When Ag4TeSe5 (I4/m) is calculated with r2SCAN+rVV10, the theoretical density is 7.37 g/cm3, the energy relative to competing phases is 5 meV per atom, the atomisation energy per atom is 2.94 eV per atom and the electronic density of states at the Fermi level N(E<sub>F</sub>) is 0.44 per eV per atom.
When rhombohedral lanthanum oxide fluoride (R-3m) is calculated with r2SCAN meta-GGA, the position of the hole polaron level relative to the valence band edge is 2.06 eV and the self-trapping energy E<sub>ST</sub> of a hole is 0.612 eV.